First-principles data

Ru$_2$RhAl$_3$ (P$\bar{3}$m1, no. 164), neutral missing ruthenium atom, relative to the pure elements, supercell of 36 atoms / TM (remark: doubtful: it includes the strain energy of another functional's geometry) / formation energy 1.82 eV
MgBe2N2 (P-3m1), neutral N vacancy, 45-atom cell, from the pure elements / r2SCAN meta-GGA / formation energy 6.60 eV
ScNiAl (P31m, no. 157), neutral missing scandium atom, relative to the pure elements, supercell of 27 atoms / MACE-MPA-0 (machine-learned potential) / formation energy 3.13 eV
VCu$_5$Al$_2$ (Pmmm, no. 47), neutral aluminum-on-copper antisite defect (next to 8 Cu), relative to the pure elements, supercell of 32 atoms / DFT (PBEsol) / formation energy -0.11 eV
Co$_6$ZrSi$_4$ (P$\bar{6}$m2, no. 187), neutral hydrogen interstitial, relative to the pure elements, supercell of 33 atoms / r2SCAN+rVV10 / formation energy 0.49 eV
Ti$_3$Cu (P4/mmm, no. 123), neutral copper-on-titanium antisite defect (next to 4 Cu and 8 Ti), 32-atom cell, Cu-rich growth conditions / optB88-vdW (remark: doubtful: it includes the strain energy of another functional's geometry) / formation energy 0.32 eV
Sc8C3NS3 (R-3m), neutral C vacancy, 30-atom cell, from the pure elements / r2SCAN meta-GGA / formation energy 2.39 eV
PtNi$_6$Sn (P$\bar{6}$m2, no. 187), neutral oxygen interstitial, relative to the pure elements, supercell of 24 atoms / DFT (PBEsol) / formation energy 1.13 eV
In$_2$CuAu$_3$Sn$_3$ (P3m1, no. 156), neutral missing indium atom (4-fold site), relative to the pure elements, supercell of 36 atoms / vdW-DF-cx (remark: doubtful: it includes the strain energy of another functional's geometry) / formation energy 1.00 eV
Mg$_2$RhAl$_4$Ge$_2$ (C2/m, no. 12), neutral rhodium-on-germanium antisite defect, relative to the pure elements, supercell of 36 atoms / DFT (PBEsol) (remark: doubtful) / formation energy -1.41 eV
Pb6Se5Te (C2/m), neutral Se vacancy (site 1 of 3), 36-atom cell, from the pure elements / r2SCAN meta-GGA / formation energy 2.64 eV
Ga2TeSe, neutral Ga-on-Te antisite in a sheet, 32-atom cell, from the pure elements / DFT (PBEsol) / formation energy 2.26 eV